Calculated properties

DFT-r2SCAN predicts that tetragonal SrN₂ in I4/mmm, #139 (remark: doubtful: it includes the strain energy of another functional's geometry) has a formation energy of -0.59 eV/atom.
PET-MAD-S 1.6 (machine-learned potential) predicts that NbMoN2 in P3m1 has a formation energy of -0.88 eV/atom.
revPBE predicts that trigonal Ti₄AlCN₂ in P3m1, #156 (remark: doubtful: it includes the strain energy of another functional's geometry) has a formation energy of -1.14 eV/atom.
rVV10 gives rhombohedral Ga₂TeSe in R3m, #160 a formation energy of -0.42 eV/atom.
MACE-MPA-0 (machine-learned potential) gives IrIn2 in Fddd a formation energy of -0.17 eV/atom.
MACE-MPA-0 (machine-learned potential) predicts that trigonal C₂Si in P3m1, #156 has a formation energy of 0.31 eV/atom.
PET-MAD-S 1.6 (machine-learned potential) predicts that tetragonal ZrCuSiAs in P4/nmm, #129 has a formation energy of -0.68 eV/atom.
SevenNet-l3i5 (machine-learned potential) gives trigonal Sr₃Zr₂NbO₉ in P3̄m1, #164 a formation energy of -3.02 eV/atom.
DFT-PBE gives a sheet of monoclinic HfZrSe₂Te₂ in P2/m, #10 (1 layer thick) (remark: doubtful: it includes the strain energy of another functional's geometry) a formation energy of -1.08 eV/atom.
PET-OMAD-S (machine-learned potential) predicts that ScB2N3 in C2/m has a formation energy of -1.25 eV/atom.
DFT-PBEsol predicts that Al3InAs2Sb2 in Fmm2 has a formation energy of -0.21 eV/atom.
DFT-PBE gives orthorhombic GaAl₅As₃P₃ in Pmm2, #25 a formation energy of -0.52 eV/atom.
r2SCAN+D3(BJ) gives orthorhombic Ba₈Bi₂AsP in Amm2, #38 (remark: doubtful: it includes the strain energy of another functional's geometry) a formation energy of -0.95 eV/atom.
PBE+D3(BJ) predicts that monoclinic Sb₈Se₃S₉ in Pm, #6 has a formation energy of -0.35 eV/atom.
DFT-PBE gives orthorhombic VRuO₄ in Cmmm, #65 a formation energy of -1.69 eV/atom.
DFT-PBE gives orthorhombic Ta₂O₅ in Cmmm, #65 (remark: doubtful: it includes the strain energy of another functional's geometry) a formation energy of -2.97 eV/atom. As measured, Ta2O5 (phase not stated) has a formation enthalpy of -489 kcal/mol, or -3.029 eV/atom (298 K).